Calculations on the reaction Ge2H6(g) → GeH3* + GeH3* (dissociative adsorption) at the two atoms of one dimer (bare Si and bare Si) on otherwise H-covered Si(001)-2×1, with one Ge atom just under the site (2.36 nm² cell) with r2SCAN+rVV10 yield a ΔE_ZPE of adsorption, prior to reaction of 0.01 eV and a change in zero-point energy from the separated reactants to the product of 0.03 eV. Calculations on the ligand transfer O* + SF4 → O-SF3* + F*, which hands F to a top Zr atom (originally bonded to 6 O) on bare (-111) surface of monoclinic ZrO2 (cell area 1.33 nm²) with r2SCAN+rVV10 yield a zero-point vibrational energy correction to the adsorption energy before reaction of 0.02 eV and a ΔE_ZPE for the reaction, from isolated reactants to product of 0.02 eV. Calculations on the reaction Hf(NMe2)4 → Hf(NMe2)3* + NMe2* (dissociative adsorption) on m-HfO2(-111) (clean) (surface supercell of 1.31 nm²) with r2SCAN+rVV10 yield a ΔE_ZPE of adsorption, prior to reaction of -0.01 eV. Calculations on the reaction SnCl4(g) + H* → SnCl3* + HCl(g) (exchange with a surface group; the two bonds swap partners) at a surface Si atom on H-covered Si(001)-2×1 (surface supercell of 2.36 nm²) with r2SCAN+rVV10 yield a ΔE_ZPE of adsorption, prior to reaction of 0.01 eV. Calculations on the ligand transfer F* + AlH(CH3)2 → H* + AlF(CH3)2, which hands H to a top Al atom (originally bonded to 2 O and 2 F) on amorphous-phase Al2O3, θ(F) = 7.2 nm⁻² (cell area 1.11 nm²) with r2SCAN+rVV10 (remark: one patch of a glass that a learned potential made; the surface is metastable, as it has a lower form) yield a zero-point vibrational energy correction to the adsorption energy before reaction of 0.14 eV and a zero-point contribution to the reaction energy with reactants and products both at infinite separation of 0.02 eV. Calculations on the reaction N-AlMe(OiPr)* + N → N-Al(OiPr)(CH2)* + NH (hydrogen abstraction by a radical; following N-H* + AlMe2(OiPr) → N-AlMe(OiPr)* + CH4; the grafted Al is bonded to one N and one NH2 of the surface) on AlN(10-10), with one NH2 on each top Al and one H on each top N (0.93 nm² cell) with r2SCAN+rVV10 (remark: no other adsorption site was searched) yield a ΔE_ZPE for reactant adsorption before reaction of 0.02 eV. With r2SCAN+rVV10, we obtain for the reaction Hf(NEtMe)4 → Hf(NEtMe)3* + NEtMe* (dissociative adsorption) on bare wurtzite ZnO(10-10) (1.34 nm² cell) a ΔE_ZPE of adsorption, prior to reaction of 0.01 eV. With r2SCAN+rVV10, we obtain for the etch step (*O)3Si(OH) + H2O(g) → (*O)2Si(OH)2 + *OH (H2O breaking the Si-O back bond) on amorphous SiO2 with a surface concentration of 1.4 free –OH sites/nm² (surface Si with pre-reaction bonds to O of 1.62, 1.64, 1.64 and 1.66 Å, of which the 1.66 Å one breaks, lateral cell area 1.45 nm²) (remark: one patch of a glass that a learned potential made; one site of one small amorphous model; the surface is metastable, as it has a lower form) a ΔZPE_ads (before reaction) of 0.15 eV. Calculations on the reaction N-H* + BCl3 → N-BCl2* + HCl (first ligand exchange) on β-Si3N4(0001) with 6.0 NH2 and 6.0 NH per nm² (1.50 nm² cell) with r2SCAN+rVV10 yield a ΔE_ZPE of adsorption, prior to reaction of 0.09 eV and a ΔE_ZPE of the overall reaction, from separated reactants to separated products of -0.09 eV. Calculations on the etch step (*C)3SiH + I(g) → (*C)3Si• + HI(g) (I• taking H) on SiC (4H polytype, (0001) surface, each top Si singly H-terminated) (in-plane cell area of 0.98 nm²) with r2SCAN+rVV10 (remark: on the hexagonally stacked one of this polytype's two terraces; without the halogen atom's spin-orbit coupling) yield a ΔZPE_ads (before reaction) of -0.03 eV and a ZPE contribution to the overall reaction energy (reactants and products both separated) of -0.09 eV. With r2SCAN+rVV10, we obtain for the reaction H2O(g) + CH3* → OH* + CH4(g) (exchange with a surface group; the molecule's H atom bonds to the surface group's C atom, and the rest of the molecule stays on the surface) at a surface Ga atom on otherwise clean GaN(11-20) (an adjacent N capped with H, A_cell = 1.14 nm²) a ΔE_ZPE for reactant adsorption before reaction of 0.12 eV and a zero-point contribution to the reaction energy, with reactants and products each at infinite separation of 0.03 eV. With r2SCAN+rVV10, we obtain for the etch step *TiBr + HBr(g) → *TiBr-Br + H (on 1 O) (HBr splitting its H-Br bond; once the site has reacted with 1 HBr) on TiO2(101) (anatase, clean surface) (in-plane cell area of 1.16 nm²) a ΔZPE_ads (before reaction) of 0.03 eV. With r2SCAN+rVV10, we obtain for the ligand transfer F* + AlCl(CH3)2 → CH3* + AlFCl(CH3), which hands CH3 to a top Al atom (originally bonded to 5 F) on alpha-AlF3 (01-12), 5-fold coordinated site (cell area 1.92 nm²) a zero-point vibrational energy correction to the adsorption energy before reaction of 0.06 eV and a zero-point contribution to the reaction energy with reactants and products both at infinite separation of 0.01 eV.